DFT results

Mg-Hf codoped zincblende AlN with 4.17% and 4.17% of the cations replaced, respectively, fully relaxed, single Al44Mg2Hf2N48 SQS by GGA-PBEsol (remark: not checked against measurements) => energy relative to the wurtzite phase 61.1 meV per formula unit
Ru solute atom at the [1-10]-axis Σ3 symmetric tilt CSL boundary on the (111) plane of bcc Mo, solute concentration at the boundary of 1 atom/0.69 nm² by RPBE (remark: only its sign in r2SCAN was checked against measurements) => Rice-Wang change in the work of separation per solute atom (negative if embrittling) (solute at its most stable site on either fracture surface) 0.24 eV
one Zn atom on free-standing monolayer 1H-MoSe2 with one Se vacancy in the upper face, where it lands from below by r2SCAN+rVV10 (remark: this method missed its lab check) => height above the sheet's mid-plane -4.35 Å
O vacancy with 2 H added, near the interface between amorphous SiO2 and the amorphous InGaZnO4 beneath it (model 2), depth in a-SiO2 = 0.4 Å, relative to interface 1 by HISS (remark: one site in one model; the passivant doesn't stay bonded at the defect; includes a wider rearrangement of the stack; an unsure charge correction; its depth differs with its charge; the same calculation in HSE06 missed its lab check) => transition level above valence band of amorphous InGaZnO4 (+4/+2) 2.34 eV
methylated amorphous SiO2 (a model of SiOCH), with 2.8 Si-CH3 and 1.4 OH per nm², reaction O-H* + Hf(NEtMe)4 → O-Hf(NEtMe)3* + HNEtMe (Hf(NEtMe)4 = tetrakis(ethylmethylamido)hafnium), 1.45 nm² cell, gas at 10 Pa by transition-state theory on r2SCAN+rVV10 (remark: this method missed its lab check on sticking probabilities; an upper limit; no saddle was found; one patch of a glass that a learned potential made; the slab may have a lower form) => log10 of the net rate per site in s⁻¹, ignoring competing reactions (150 °C) 4.1, log10 of the net rate per site in s⁻¹, ignoring competing reactions (250 °C) 4.1, log10 of the net rate per site in s⁻¹, ignoring competing reactions (350 °C) 4.0, log10 of the net rate per site in s⁻¹, ignoring competing reactions (450 °C) 4.0
pair of neutral F and W atoms in vacuum, state: lowest found, energy reference: free atoms by scalar-relativistic CCSD(T) (remark: not checked against measurements; lacks spin-orbit coupling, which matters here) => interaction energy (1.4 Å apart) 1.409 eV, interaction energy (1.5 Å apart) -1.882 eV, interaction energy (1.6 Å apart) -3.808 eV
reactant complex of the gas-phase reaction Hf(CH3)2Cp2 + Si(O)(OSiH3)3 → Hf(CH2)(CH3)Cp2 + Si(OH)(OSiH3)3, doublet; second reactant: a molecular model of a non-bridging oxygen, which is an Si-O radical; surface modeled: silica by ωB97X-D3(BJ) => entropy at 298 K and 1 bar relative to the separated reactants -220.9 J/(mol K), C-O distance (additional bond between the two reactants) 2.23 Å, C-O Mayer bond order (additional bond between the two reactants) 0.34, total Hirshfeld charge on the first reactant's atoms 0.43 e, net spin population on the first reactant's atoms 0.54
gas-phase dissociation Ru(CO)2(CNMe)⁻ → Ru(CO)(CNMe)⁻ + CO, CNMe: methyl isocyanide by ωB97M-V//ωB97X-D3(BJ) (remark: not checked against measurements) => dissociation energy at 0 K 2.00 eV
bare Ru(0001), reaction SiMe2(tBu)(NMe2) → SiMe2(tBu)* + NMe2* (SiMe2(tBu)(NMe2) = (tert-butyl)(dimethylamino)dimethylsilane), 1.01 nm² cell by rev-vdW-DF2//r2SCAN+rVV10 (remark: not checked against measurements) => reaction energy (from the separated reactants to the adsorbed products, with the surface annealed) -1.85 eV
the reaction CH3CH* → CH3C* + H* on Ni/Si-terminated NiSi(111) by optB88-vdW//rev-vdW-DF2 (remark: not checked against measurements) => reaction energy (each species adsorbed separately) 0.05 eV
In2O3 (amorphous), O atom (bonded to 4 In; 3.08 Å from the defect) at an O vacancy holding two H (charge +2; as one H on metal and a hydroxyl; the missing O was bonded to 4 In; nearest metals In at 2.0 Å, In at 2.1 Å, In at 2.7 Å, In at 2.8 Å and In at 3.8 Å) by r²SCAN (remark: not checked against measurements; a learned potential made the glass; without the cell's charged background, about 0.2 eV higher per unit of positive charge; with the core hole its sign may differ) => initial-state O 1s binding-energy shift (relative to its element's mean in the defect-free film) 0.25 eV, initial-state O 1s binding-energy shift (relative to the same atom without the defect) 0.06 eV
3C-SiC, Cu_C center, charge state +3, off-site Cu (interstitial–vacancy-like), free-carrier scattering neglected, defect concentration 1×10²⁰ cm⁻³ by PBEsol (partly with r2SCAN force constants) + T-matrix and Boltzmann transport (remark: the same calculation in r2SCAN missed its lab check on dopants that give free carriers; the defect's scattering is probably a little low; may not be converged in the phonon mesh; from a small supercell, whose images affect the defect strongly) => lattice thermal conductivity at 300 K (free paths limited by boundaries to 20 nm) 26.0 W/(m K), lattice thermal conductivity at 300 K (free paths limited by boundaries to 100 nm) 48.9 W/(m K), lattice thermal conductivity at 300 K (free paths limited by boundaries to 1000 nm) 72.1 W/(m K)
InGaZnO4 (space group #10), O_i-H_i, ordered cation arrangement, net magnetization 0 μB (q = +1), 1 μB (q = 0), local-minimum rather than ground-state structure for q = +1 by DD-r2SCAN (remark: a lower electronic state was found; one charge is never the lowest (negative U); from an extrapolated curve; such values missed their lab check) => relaxation energy (charge 0, from the geometry of charge +1) 4.37 eV
formation of cyclo[CH2CH2CHCHCH]* and H* from cyclo[CH2CH2CH2CHCH]* on the RhAl(110) facet with Al/Rh termination by r2SCAN+rVV10//rev-vdW-DF2 (remark: not checked against measurements) => reaction energy (each species adsorbed separately) 0.11 eV
In-Ga-Zn oxide (amorphous, 5:1:6 metal atomic ratio), O atom (neighbours Zn at 2.03 Å (which has 4 O), In at 2.12 Å (6 O), Zn at 2.16 Å (5 O), In at 2.20 Å (5 O); H at 2.27 Å; 2.27 Å from the defect) at interstitial H (charge 0; as H on metal; nearest metals Zn at 1.8 Å, Zn at 1.9 Å, In at 2.1 Å, Zn at 2.1 Å and In at 3.2 Å) by LAK on r2SCAN geometries (remark: a learned potential made the glass; the structure isn't a minimum in HSE06; this form is never the stable one in HSE06) => isotropic ¹⁷O hyperfine coupling -35.0 MHz, principal ¹⁷O hyperfine value (smallest in size) -14.4 MHz, principal ¹⁷O hyperfine value (middle in size) -14.7 MHz, principal ¹⁷O hyperfine value (largest in size) -76.0 MHz
Si(001)–Si4O5N2 interface, Si atom (bonded to 2 O at 1.63 to 1.65 Å and 2 Si at 2.39 to 2.50 Å; 2.7 Å from the defect's centre; 0.5 Å into the Si from the interface) at interstitial H (charge -1; 0.7 Å into the Si from the interface) in a stack by PBEsol ΔSCF on HSE06 geometries (remark: atoms' shifts narrowly missed their lab check; one small model of the interface; the frozen core made Si's shifts 12% too large in test molecules) => core-level Si 2p binding-energy shift (relative to the same atom without the defect) -0.64 eV, initial-state part of the Si 2p shift (relative to the same atom without the defect) -0.55 eV, final-state (screening) part of the Si 2p shift (relative to the same atom without the defect) -0.09 eV
bare α-Al2O3(0001), F atom (in F4Mo; bonded to Mo, and to Al of the surface) of reacted MoF6 (split into F4Mo (on Al and O) and 2 × F (on Al)), coverage 0.73 per nm² by HSE06 ΔSCF on r2SCAN+rVV10 geometries (remark: its lab check passed, but had no case like this; other products may be lower) => core-level F 1s binding energy (from the vacuum level of the adsorbate-free surface, calibrated to one measured line) 691.08 eV
HfB2 (space group #191), Cu_i center by r²SCAN (remark: not checked against measurements; may not be converged with the cell's size; it pushes an atom of B off its site) => solution energy (against bulk Cu) 7.31 eV
solid Mo(C9H14Si)(CO)3 (C9H14Si has SMILES C[Si](C)(C)c1ccccc1), molecular crystal, space group P-1, 2 formula units per primitive cell by rev-vdW-DF2 (remark: this method missed its lab check on differences between like compounds; this functional's sublimation energies depend on the pseudopotentials) => static sublimation energy (no vibrations) 117.1 kJ/mol, sublimation enthalpy at 298 K (estimated as the static energy minus 2RT) 112.2 kJ/mol, energy to separate the crystal into unrelaxed molecules 123.6 kJ/mol, energy change of a free molecule on relaxing from its shape in the crystal -6.5 kJ/mol
CoAl (space group #221), freestanding 2.4-nm-thick (110)-oriented thin film, number of atomic layers N = 12 by r2SCAN on rescaled PBEsol geometries => density of states at the Fermi level 0.355 states/(eV atom)
a Si dangling bond (backed by one Ge, one O and one Si) with added F near the interface of HfO2/SiO2 on Si0.75Ge0.25(001) strained to Si, 0.6 Å into the Si0.75Ge0.25 from interface 1, the upper (001) face of Si0.75Ge0.25 against SiO2 by r²SCAN (remark: one site in one model; the site was built around H, so may be tight; a lower structure may be missing; not checked against measurements) => passivation reaction energy (negative if exothermic) exchanging atoms with F2 molecules (Fermi level at mid-gap of Si0.75Ge0.25) -5.28 eV, passivation reaction energy (negative if exothermic) from HF, releasing 1/2 H2 (Fermi level at mid-gap of Si0.75Ge0.25) -2.46 eV
In-Ga-Zn oxide (amorphous, 1:2:1 metal atomic ratio), Ga atom (with a share of the trapped electrons; neighbours O at 1.86, 1.99, 2.03 and 2.07 Å; nearest metal Ga at 2.61 Å; 1.84 Å from the defect) at an O vacancy (charge 0; the missing O was bonded to 3 Ga; nearest metals Ga at 1.6 Å, Ga at 1.8 Å, Ga at 2.4 Å, Zn at 2.7 Å and Ga at 3.5 Å) by HSE06 ΔSCF on r2SCAN geometries (remark: not checked against measurements; a learned potential made the glass) => core-level Ga 2p binding-energy shift (relative to its element's mean in the defect-free film) -0.34 eV
reaction Ta((CH3)3CNH)(NH3)* → Ta((CH3)3CNH)(NH2)* + H* on N-terminated ε-TaN(10-11) by RPBE//rev-vdW-DF2 (remark: this method puts whole depositions too far uphill) => reaction energy (each species adsorbed separately) -1.40 eV
triply charged cation [Al(C6H16NO3)(OH)(H2O)4]³⁺ in water, octahedral, singlet, ligand bound by 1 alcohol OH, protonated at alcohol O ×2, amine N and coordinated alcohol O; ligand, in any protonation state: triethanolamine by ωB97M-V/SMD//B3LYP-D4 with no outer waters => intrinsic atomic orbital charge on Al 1.51 e, intrinsic atomic orbital charge on the triethanolamine ligand 1.30 e, mean intrinsic atomic orbital charge per water ligand 0.18 e, intrinsic atomic orbital charge on the hydroxide ligand -0.54 e, intrinsic atomic orbital charge on the most positive H 0.453 e